| formula | symmetry | functional | result |
|---|---|---|---|
| CaAgAu2 | P4/mmm | r²SCAN | DOS(EF) 0.27 per eV per atom |
| tetragonal Nb₅Cu₄Si₄ | I4/m | r²SCAN | worst-axis ρ0λ 32.0 ×10⁻¹⁶ Ω m² |
| BaMg9Au3 | C2/m | r²SCAN | nearest-neighbour Mg–Au distance 2.81 Å; nearest-neighbour spacing d(Au–Au) 2.82 Å; nearest-neighbour Ba–Mg distance 3.54 Å |
| orthorhombic Ta₂VPt | Ama2 | r²SCAN | formation energy per atom -0.46 eV atom⁻¹ |
| tetragonal In₂SnBi | P4mm | r²SCAN+rVV10 | theoretical density 8.36 g/cm^3 |
| tetragonal Zr₅Ru₄Ir | P4/mmm | r²SCAN | worst-axis ρ0λ 21.3 ×10⁻¹⁶ Ω m² |
| W5RuIr4 | P4/mmm | r²SCAN | compression modulus 354 GPa |
| rhombohedral Mg₂NiZn₃ | R3̄m | r²SCAN | Zn NQCC (absolute value) 17.8 MHz; highest-frequency Zn NQR line 5.30 MHz |
| orthorhombic LiHgAs | Fddd | r²SCAN + SOC | electronic band gap at the r2SCAN+SOC level 0.38 eV |
| triclinic Rb₂ZnPu₃O₁₂ | P1̄ | r²SCAN+U | mean Bader atomic volume of rubidium 31.0 Å3; mean Bader atomic volume of zinc 8.4 Å3; mean Bader atomic volume of plutonium 13.5 Å3; mean Bader atomic volume of oxygen 16.1 Å3 |
| orthorhombic RbSi₂BO₆ | P2₁2₁2₁ | r²SCAN shifted to the HSE06 gap | absorption threshold for vertical transitions at α = 1 μm⁻¹ 8.44 eV; computed energy difference ΔE (absorption onset minus band gap) 1.21 eV; absorption threshold for vertical transitions at α = 10 μm⁻¹ 9.27 eV; α_dir(589 nm) 0.00 per μm; η_max of an ideal 0.5 μm thick solar cell (direct transitions only) 0.0 % |
| hexagonal CaPd₆Ga₄ | P6̄m2 | r²SCAN | interband part of Im ε(ω) at a photon energy of 3 eV 11; interband part of Im ε(ω) at a photon energy of 5 eV 5.7 |
| NiTcBr6 | P-31m | r²SCAN+U+rVV10 shifted to the HSE06 gap | static refractive index n(0) 2.27; optical permittivity ε_opt 5.14; real part of the complex refractive index at 589 nm 2.49; long-wavelength birefringence 0.161; birefringence Δn at 589 nm 0.216; absorption threshold for vertical transitions at α = 1 μm⁻¹ 2.65 eV |
| LiMgGaF6 | P42nm | r²SCAN shifted to the HSE06 gap | absorption threshold for vertical transitions at α = 1 μm⁻¹ 9.12 eV; computed energy difference ΔE (absorption onset minus band gap) 0.36 eV; absorption threshold for vertical transitions at α = 10 μm⁻¹ 9.58 eV; α_dir(589 nm) 0.00 per μm; η_max of an ideal 0.5 μm thick solar cell (direct transitions only) 0.0 % |
| Sr2YFe2GaO7 | Cc | HSE | maximum absolute local magnetic moment on Fe (atomic-sphere integration) 3.29 μ_B |
| tetragonal Cu₁₀Co₄MnSn₅S₂₀ | I4̄ | r²SCAN | energy above the convex hull 0.0 meV/atom; atomisation energy per atom 3.91 eV atom⁻¹; theoretical density 4.58 g/cm^3; E_form (SOC) -0.494 eV atom⁻¹ |